Calculated properties

We ran PBE on Ge3C5 [P-43m] and found that its effective mass of electrons is 0.34 m_e.
We ran LDA on a sheet of HfPtSSe3 [Cm] (4 layers) (remark: doubtful: the gap is so narrow that the bands may be inverted) and found that its effective mass of electrons is 0.42 m_e.